Simulation summary

Task: estimate the r2SCAN meta-GGA result for bixbyite Al2O3 [Ia-3].
Answer: formation energy per atom -3.3 eV per atom
In the lab, Al2O3 (phase not stated) shows a formation enthalpy of -1676 kJ/mol (298.15 K).

Task: estimate the HSE06 hybrid DFT result for ZrNbO₃N [P2₁/c].
Answer: formation energy per atom -2.7 eV per atom